Calculated properties

The reaction O2 → O* + O* (dissociative adsorption) on clean tungsten (110) surface (1.13 nm² supercell) was studied in r2SCAN+rVV10, where its change in the product's energy relative to the separated reactants on including ZPE equals 0.04 eV. Within r2SCAN+rVV10, the initially clean α-Al2O3(1-102) surface after adsorption of 0.8 HBr molecules per nm² (1.22 nm² supercell) (remark: from a provisional projection) is found to have a pre-modification mean ICOHP of the back bonds to Al that survive, at surface O that becomes bonded to 1 added H of -5.51 eV and a mean ICOHP of remaining oxygen–aluminum back bonds after the modification at surface O attached to 1 added H of -3.95 eV. Within r2SCAN+rVV10//rev-vdW-DF2, Ru(EtCp)2 adsorbed on Al-terminated RuAl(100) precovered with 22.3 Ru per nm² (1.61 nm² cell) (remark: the same calculation in rev-vdW-DF2 missed its lab check on clean surfaces; may include the slab's own magnetism; an adsorbate's ring lies on the surface, and has nearly left its metal; it may split as it lands; the search may have missed a lower arrangement of the layer; it binds differently on the clean surface) is found to have an adsorption energy relative to that on the clean surface (positive = destabilized) of -4.50 eV. An ordered monolayer of the thiol C7H8S (R-SH → RS* + H*, R = benzyl, H* on a surface anion) on pristine m-WO3(001) (surface density 3.69 molecules per nm², 2 in each cell) was studied in rev-vdW-DF2 (remark: this kind of calculation missed its lab check; such tilts were far too large; protons moved, so the layer isn't quite the equation's product), where its average tail tilt angle from the surface normal equals 20 degrees. B on C's site next to interstitial C in C (Fd-3m) (charge 0, spin 1/2, about Cs symmetry, nucleus: C with 4 C at 1.49 to 1.56 Å, 2.13 Å from the atom with the most spin, mean of 2 alike) was studied in HSE06, where its smallest-magnitude principal value of the ¹³C hyperfine tensor equals 42.8 MHz, its ¹³C hyperfine principal value A2 (intermediate in magnitude) equals 43.6 MHz, its ¹³C hyperfine tensor eigenvalue with the largest absolute value equals 56.0 MHz and its core contribution to A_iso(¹³C) equals -2.84 MHz. diffusion of the pair of substitutional Ti and a vacancy on Si sites along the coincidence interface of tetragonal MoSi2(110) with Ti-terminated TiN(111) (4:9 surface unit cells, twist angle 0.1°, in-plane strain in TiN of 0.9% and 0.6%) was studied in r2SCAN (remark: this method missed its lab check; an idealized interface), where its defect segregation energy with respect to bulk MoSi2 (negative = bound) equals -0.85 eV. Within r2SCAN, undissociated screw dislocation with interstitial N at its core, in germanium (Fd-3m, no. 227) (Burgers vector 1/2⟨110⟩, line along ⟨110⟩, core structure: glide set, reconstructed with a double period, one defect per 16.1 Å of line) (remark: this method missed its lab check in Si) is found to have an Eb to the dislocation (Eb > 0 attractive), EF − E_VBM = 0.05 eV of 1.88 eV and an Eb to the dislocation (Eb > 0 attractive), EF − E_VBM = 0.15 eV of 1.96 eV. A vacancy–H defect pair (V_O–H_i) in hafnium zirconate (Pc, no. 7) (on the O sublattice with 2 Hf and 1 Zr neighbours, average bond length 2.11 Å, total magnetization 1 μB for q = +2 and 0 μB for q = +1, in a metastable structure at q = +1) was studied in DD-r2SCAN (remark: one charge is never the lowest (negative U); the pair isn't bound at some charges), where its generalized coordinate change ΔQ, charge states +2/+1 equals 2.89 amu^½ Å and its maximum ionic displacement between the +2 and +1 charge states equals 0.13 Å. Re on the Si site in beta-trisilicon tetranitride (P63/m, no. 176) (charge +2, spin 1/2, about Cs symmetry, nucleus: Si with 4 N at 1.70 to 1.78 Å, 3.03 Å from the atom with the most spin, mean of 2 alike) was studied in DD-PBE0 on HSE06 geometries (remark: the isotropic part lacks core polarization), where its ²⁹Si isotropic hyperfine coupling constant equals -22.8 MHz and its ²⁹Si anisotropic hyperfine parameter b (with A∥ = a + 2b) equals -2.51 MHz. Within r2SCAN on HSE06 geometries, Fe on Ga's site next to In on Ga's site in β-Ga2O3 (C2/m) (charge +1, spin 2, on the Ga site with 6 O at a mean 2.00 Å and the Ga site with 6 O at a mean 2.00 Å, about C1 symmetry, nucleus: Ga with 6 O at 1.91 to 2.13 Å, 3.03 Å from the atom with the most spin) (remark: the ground state is unsure) is found to have a ⁶⁹Ga quadrupolar coupling constant CQ of 12.8 MHz and a ∫(ρ↑ − ρ↓) dV over the atom's Voronoi cell of 0.005 electrons. Within binary-encounter-Bethe (BEB) theory on G0W0 levels//ωB97X-D3(BJ), gaseous SrBr (name: strontium monobromide) (remark: not checked against measurements) is found to have a total cross section for ionization by electron impact at 50 eV of 10.5 Å², a total cross section for ionization by electron impact at 70 eV of 9.76 Å², a total cross section for ionization by electron impact at 100 eV of 8.55 Å², a total cross section for ionization by electron impact at 200 eV of 5.89 Å², a total cross section for ionization by electron impact at 500 eV of 3.11 Å² and a total cross section for ionization by electron impact at 1000 eV of 1.81 Å². The (3 3 -2)-oriented surface of moly disilicide (C11b structure, unreconstructed step edge on a vicinal of (110), 3rd-lowest-energy termination (PBEsol, μ at the midpoint between the pure-element limits), minimum coordination 5 on Mo, 1 Si atom per period missing compared with bulk and terraces) was studied in PBEsol (remark: not checked against measurements), where its work function equals 3.87 eV.